Calculations on a free-standing (011) film of 8 cation layers cut from monoclinic (P21/c) ZrO2 (with 4 H2O taken up on each face per 38 Å² cell) with r2SCAN+rVV10 (remark: not checked against measurements) yield a surface stress f<sub>xx</sub> (x along the 5.13 Å cell edge, tensile > 0) of 0.03 N/m, a surface stress f<sub>⊥</sub> (perpendicular to the 5.13 Å cell edge, positive for tension) of 0.26 N/m and an absolute shear surface stress along the 5.13 Å lattice vector of 0.30 N/m.